Simulation summary

r2SCAN run on CaSnO3 (Pnma) (remark: a coarse k-mesh leaves it low) finished: electronic dielectric constant = 3.9